rev-vdW-DF2 predicts that the reaction Pt(CH2CHCH2)2* → Pt(CH2CHCH2)(CH2CHCH)* + H* on Si-terminated PtSi(011) (axes b < a < c) precovered with 3.8 N(CH3)2 per nm² (1.58 nm² cell) has a transition-state C–H bond length for the bond being broken of 1.66 Å, an abs(ν_imag) at the TS, rigid slab of 450 cm-1, a net Bader charge on the adsorbate in the activated complex of -1.42 e and a ZPE difference between transition state and initial state of -0.19 eV.
rev-vdW-DF2 gives CH3CH2CH2CH(a) → CH3CH2CH2C(a) + H(a) on the Rh(100) facet a transition-state C–H bond length for the bond being broken of 1.44 Å, an abs(ν_imag) at the TS, rigid slab of 448 cm-1, a net Bader charge on the adsorbate in the activated complex of -0.28 e and a ZPE difference between transition state and initial state of -0.08 eV.
rev-vdW-DF2 gives Ni(CH2CHCH2)* + O* → Ni(CH2CHCH)* + OH* on Ni(111) a transition-state C–H bond length for the bond being broken of 1.44 Å, a transition-state H–O distance for the bond being formed of 1.26 Å, an abs(ν_imag) at the TS, rigid slab of 1567 cm-1, a net Bader charge on the adsorbate in the activated complex of -0.89 e and a ZPE difference between transition state and initial state of -0.21 eV.
rev-vdW-DF2 predicts that CH3CH(CH2)OH(a) → CH3C(CH2)OH(a) + H(a) on the Pt(111) facet has a transition-state C–H bond length for the bond being broken of 1.57 Å, an abs(ν_imag) at the TS, rigid slab of 559 cm-1, a net Bader charge on the adsorbate in the activated complex of 0.30 e and a ZPE difference between transition state and initial state of -0.19 eV.
rev-vdW-DF2 gives the reaction HCOOH* → COOH* + H* on Mo(321) precovered with 3.6 N(CH3)2 per nm² (1.11 nm² cell) a transition-state C–H bond length for the bond being broken of 1.40 Å, an abs(ν_imag) at the TS, rigid slab of 425 cm-1, a net Bader charge on the adsorbate in the activated complex of -0.96 e and a ZPE difference between transition state and initial state of -0.12 eV.
rev-vdW-DF2 gives the surface reaction CH3CH(CH3)OH* → CH3CH(CH2)OH* + H* on the (111) face of iridium at an initial methylcyclopentadienyl (MeCp) coverage of 1.9 nm⁻² (A = 1.61 nm²) a transition-state C–H bond length for the bond being broken of 1.47 Å, an abs(ν_imag) at the TS, rigid slab of 842 cm-1, a net Bader charge on the adsorbate in the activated complex of 0.01 e and a ZPE difference between transition state and initial state of -0.15 eV.
rev-vdW-DF2 predicts that the reaction CH3CHCH* → CH2CHCH* + H* on Al-terminated NiAl(100) has a transition-state C–H bond length for the bond being broken of 1.67 Å, an abs(ν_imag) at the TS, rigid slab of 1099 cm-1, a net Bader charge on the adsorbate in the activated complex of -2.65 e and a ZPE difference between transition state and initial state of -0.18 eV.
rev-vdW-DF2 predicts that the reaction chd* → cyclo[CH2CHCHCHCHCH]* + H* on Ru(0001) precovered with 7.9 CO per nm² (1.02 nm² cell, chd: 1,3-cyclohexadiene) has a transition-state C–H bond length for the bond being broken of 1.44 Å, an abs(ν_imag) at the TS, rigid slab of 726 cm-1, a net Bader charge on the adsorbate in the activated complex of -0.05 e and a ZPE difference between transition state and initial state of -0.09 eV.
rev-vdW-DF2 predicts that the reaction Co(Cp)* → Co(cyclo[CCHCHCHCH])* + H* on Co/Si-terminated CoSi2(110) has a transition-state C–H bond length for the bond being broken of 1.80 Å, an abs(ν_imag) at the TS, rigid slab of 656 cm-1, a net Bader charge on the adsorbate in the activated complex of -0.91 e and a ZPE difference between transition state and initial state of -0.17 eV.
rev-vdW-DF2 gives CHOH* → COH* + H* on Al/Cu-terminated θ-CuAl2(101) a transition-state C–H bond length for the bond being broken of 1.82 Å, an abs(ν_imag) at the TS, rigid slab of 517 cm-1, a net Bader charge on the adsorbate in the activated complex of -1.38 e and a ZPE difference between transition state and initial state of -0.15 eV.
rev-vdW-DF2 gives the loss of one H atom from adsorbed CH3CCH to the Al/Ru-terminated RuAl(110) surface, leaving CH2CCH* and H* a transition-state C–H bond length for the bond being broken of 1.64 Å, an abs(ν_imag) at the TS, rigid slab of 765 cm-1, a net Bader charge on the adsorbate in the activated complex of -1.17 e and a ZPE difference between transition state and initial state of -0.15 eV.
rev-vdW-DF2 gives the reaction cyclo[CH2CH2CH2CHCH]* → cyclo[CH2CH2CHCHCH]* + H* on Mo/N-terminated β-Mo2N(001) a transition-state C–H bond length for the bond being broken of 1.58 Å, an abs(ν_imag) at the TS, rigid slab of 905 cm-1, a net Bader charge on the adsorbate in the activated complex of -0.87 e and a ZPE difference between transition state and initial state of -0.16 eV.
rev-vdW-DF2 predicts that the reaction Ti(CH3)2Cp2* → Ti(CH2)(CH3)Cp2* + H* on Si/Ti-terminated C54-TiSi2(131) (axes a < b < c) (remark: the barrier may be too low, as DFT didn't follow the whole path) has a transition-state C–H bond length for the bond being broken of 1.80 Å, an abs(ν_imag) at the TS, rigid slab of 327 cm-1, a net Bader charge on the adsorbate in the activated complex of -0.77 e and a ZPE difference between transition state and initial state of -0.15 eV.
rev-vdW-DF2 gives the step in which adsorbed cyclo[C(CH3)CHCCHCH] gives up H to the Al-terminated ZrAl3(110) surface of the D0_23 phase, leaving cyclo[C(CH2)CHCCHCH]* a transition-state C–H bond length for the bond being broken of 2.04 Å, an abs(ν_imag) at the TS, rigid slab of 263 cm-1, a net Bader charge on the adsorbate in the activated complex of -1.79 e and a ZPE difference between transition state and initial state of -0.16 eV.